Compound & Space group & Case & Theory & Mean density of states in a window of roughly ±0.4 eV centred on E_F [states/eV per atom] \\
\hline
Ti2Mo4Si5 & C2/c, monoclinic & point defect v_Mo^0 (8-fold site), supercell of 44 atoms & SG4 & 0.609 \\